When the phosphorus-aluminum pair (P_Ge–Al_Ge) in diamond-cubic germanium (at the measured lattice, charge 0, atom: Ge with 3 Ge at 2.44 to 2.45 Å and 1 Al at 2.45 Å, 2.5 Å from the defect) is calculated with r2SCAN, the ground-state q_Bader(Ge) is -0.48 e and the Ge Bader charge variation ΔQ with respect to the perfect lattice is -0.48 e.